DFT results

CuGePS (R3m), under +1.12% shear between [1-100] and [11-20] by HSE06 (remark: doubtful) => calculated band gap 0.61 eV
ScOBr (P4/nmm) by AM05 => calculated band gap 3.41 eV
ordered Si0.25Ge0.75 (R3m) by r2SCAN => calculated band gap 0.72 eV
SnSi7 (P-4m2), -1% biaxial strain in the (001) plane by HSE12s => calculated band gap 0.74 eV
Au4Rb4Se2TeS (Imm2), at p = 4 GPa by r²SCAN0 => calculated band gap 3.41 eV
Ba2AsTaO6 (Fm-3m) by HSEsol+SOC => calculated band gap 3.20 eV
Ca4TeSIBr (P2/m) by HSE06 => calculated band gap 0.00 eV
Mg2BaN2 (P-3m1) by r2SCAN => calculated band gap 1.33 eV
MoHf2 (Cmcm), +2% strain applied along the [010] axis by HSE06 => calculated band gap 0.00 eV
ZnRh5 (P4/mmm), +2.4% biaxial (001) strain at constant perpendicular cell length by rVV10 => calculated band gap 0.00 eV
VZrTa10 (C2/m) by HSE06 => calculated band gap 0.00 eV
Sc3C2 (P-3m1) by MS1 => calculated band gap 0.00 eV
GaAl3N3P (Amm2), at 1.5 GPa by r²SCAN+D3(BJ) => calculated band gap 0.00 eV
zinc blende BP by HSE06 => calculated band gap 2.01 eV [measured: band gap 2.0 eV (zinc blende)]
TaGaSrO5 (C2/c) by HSE06 => calculated band gap 5.25 eV
KCs2OBr (P4/mmm), lattice fixed to that of Cs2KOI by PBEsol => calculated band gap 0.36 eV